crystal; case; theory; remark; log10 of the net rate per site in s⁻¹, ignoring competing reactions (150 °C); log10 of the net rate per site in s⁻¹, ignoring competing reactions (250 °C); log10 of the net rate per site in s⁻¹, ignoring competing reactions (350 °C)
hydroxylated hexagonal La2O3(0001) (10.0 OH/nm²); "reaction O-H* + HfCl4 → O-HfCl3* + HCl at a full inhibitor layer of butanethiol (bound by BuSH + OH* → C4H9S* + H2O; 5.8 per nm²), 10 Pa gas pressure, 1.20 nm² cell"; transition-state theory on r²SCAN+rVV10; "not checked against measurements; a higher saddle may lie on the way; from a constrained structure, not a true saddle; other bonds change too; the slab has a lower form; the surface has many forms, and lower ones may exist; with estimated vibrations"; -20.5; -16.7; -14.0